Calculated properties

* *MoCl2 + *H → *MoCl + *HCl on Mo(110): r2SCAN+rVV10//rev-vdW-DF2 (remark: the same calculation in rev-vdW-DF2 missed its lab check; probably too high; only an estimate, as no saddle converged) E_act vs. separately adsorbed reactants 3.28 eV
* *CHCHCHC(CH)CHC + *O → *CCHCHC(CH)CHC + *OH on Ru(0001): RPBE//rev-vdW-DF2 E_act vs. separately adsorbed reactants 1.55 eV
* *H2O + *F → *HF + *OH on Ir(111): rev-vdW-DF2 (remark: this method missed its lab check; the saddle is only one stage's, and another may be higher; DFT didn't follow the whole path; the top lies below the separated reactants or products) E_act vs. separately adsorbed reactants 0.30 eV
* *CH2CHCH2O + *O → *CH2CHCHO + *OH on Rh(111): RPBE//rev-vdW-DF2 E_act vs. separately adsorbed reactants 1.24 eV